compound & space group & theory & formation energy per atom [eV/atom] \\
\hline
Ta₃W₅ & Cmmm & PBEsol & -0.10 \\
TaNbGe & Fmmm & r2SCAN & -0.38 \\
CdHg₃Zn₂Te₆ & P3m1 & PET-MAD-S 1.6 (machine-learned potential) & -0.38 \\
ordered ZrS₀.₅Se₁.₅ & P-1 & r²SCAN+rVV10 & -1.64 \\
Cs₅AgO₂Te & P4/mmm & r²SCAN+D4 & -1.13 \\
ordered In₀.₇₅Al₀.₂₅P₀.₅As₀.₅ & Amm2 & PBEsol & -0.26 \\
La2Ni4AsPN2 & Amm2 & SevenNet-l3i5 (machine-learned potential) & -0.84 \\
Ca₃Al₄Cd₂ & P-62m & SCAN+rVV10 & -0.31 \\
LaHgHfP₃ & P2₁/m & MACE-MPA-0 (machine-learned potential) & -0.84 \\
Ta₂Nb₃VC₃ & P3m1 & PET-OMAD-S (machine-learned potential) & -0.56 \\
Rb4MgP2 & R-3m & PET-MAD-S 1.6 (machine-learned potential) & -0.44 \\
LaPd2Al & R-3m & SCAN+rVV10 & -0.99 \\